Calculated properties

SiGeC2 (space group P-4m2) was studied in DFT (r2SCAN), where its bulk modulus equals 212 GPa.
Within GFN1-xTB (tight binding), B₂PN (space group P4̄m2, No. 115) is found to have a bulk modulus of 235 GPa.
Ta (space group Im-3m) was studied in DFT (PBE), where its bulk modulus equals 197 GPa. Experimentally, it has a bulk modulus of 196 GPa (298 K).
Ni₃Al₄ (space group C2/m, No. 12) was studied in EAM (force field), where its bulk modulus equals 135 GPa.
YSc₂F₉ (space group P3̄m1, No. 164) was studied in DFT (PBE), where its bulk modulus equals 83 GPa.
HfTi₂N₃ (space group P3̄m1, No. 164) was studied in MACE-MPA-0 (machine-learned potential), where its bulk modulus equals 255 GPa.
Within Stillinger-Weber (force field), Zn3Cd2S4Te (space group Imm2) is found to have a bulk modulus of 76 GPa.
Within EAM (force field), Fe₂Co₆PdPtNi₆ (space group I4mm, No. 107) is found to have a bulk modulus of 175 GPa.
Within DFT (PBE), ordered Sn₀.₅Si₀.₅C (space group R3m, No. 160) is found to have a bulk modulus of 158 GPa.
ordered Cs₀.₂₅K₀.₇₅F (space group Pm3̄m, No. 221) was studied in PET-MAD-S 1.6 (machine-learned potential), where its bulk modulus equals 33 GPa.
Within MACE-MPA-0 (machine-learned potential), FeW₃Co₂Ni₂ (space group Cmm2, No. 35) is found to have a bulk modulus of 249 GPa.
VTaC₂ (space group P4/mmm, No. 123) was studied in SevenNet-0 (machine-learned potential), where its bulk modulus equals 328 GPa.
Within DFT (r2SCAN), In₃P₂Sb (space group I4̄m2, No. 119) is found to have a bulk modulus of 58 GPa.
CoCu (space group P6̄m2, No. 187) was studied in MEAM (force field), where its bulk modulus equals 197 GPa.
BiSb₃Se₂Te₄ (space group Cm, No. 8) was studied in PET-MAD-S 1.6+D3(BJ) (machine-learned potential), where its bulk modulus equals 28 GPa.
Within SevenNet-0 (machine-learned potential), ordered Mg₀.₂₅Cd₀.₂₅Zn₀.₅O (space group I4̄2m, No. 121) is found to have a bulk modulus of 117 GPa.